formula & symmetry & system & theory & remark & result \\
\hline
FeMnCrC(010) surface & Pna21, orthorhombic & - & r2SCAN meta-GGA & - & E_surf 2.36 J/m2 \\
MgCu3Si4O12 & P-1, triclinic & - & r²SCAN+U & the magnetic order is undecided & largest site-resolved magnetic moment 0.76 μ_B; μ0M 0.05 T; E(lowest non-FM order) − E(FM) -1 meV per magnetic atom \\
Mo5B3 & I4/mcm, tetragonal & - & r2SCAN meta-GGA & - & modulus of rigidity (G) 178 GPa; Young's modulus (Y) 448 GPa \\
C13H7N3Se & P21, monoclinic & - & r²SCAN+D4 & - & volume per atom 10.9 Å³/atom \\
PdVSi & Pnma, orthorhombic & - & r2SCAN meta-GGA & - & modulus of rigidity (G) 86 GPa; Young's modulus (Y) 219 GPa \\
MoTcBr7 & P2/c & - & r²SCAN+rVV10 & - & volume per atom 28.6 Å³/atom \\
ScNiCuAl & F-43m & (331) surface, no spin & r2SCAN meta-GGA & - & E_surf 1.67 J/m2 \\
GaY2P3 & Pnma, orthorhombic & - & r²SCAN+rVV10 & - & crystal density 4.37 g/cc; formation energy ΔEcp relative to the most competing phases 206 meV atom⁻¹; cohesive energy 4.95 eV per atom; total DOS at the Fermi energy 0.02 per eV per atom \\
ZrMgAg2O4 & P2/m, monoclinic & - & r2SCAN meta-GGA & - & crystal density 5.99 g/cc; formation energy ΔEcp relative to the most competing phases 20 meV atom⁻¹; cohesive energy 5.24 eV per atom \\
Mo9O26 & P2/c & - & r²SCAN+U & - & modulus of rigidity (G) 49.8 GPa; Young's modulus (Y) 128 GPa \\
Ba4As2Te & Pnma, orthorhombic & - & HSE06, with r²SCAN's spin-orbit correction & - & calculated cell absorber Eg 1.68 eV \\
AgMoSi2 & P21/m, monoclinic & - & r2SCAN meta-GGA & - & net magnetization 0.00 μB per atom \\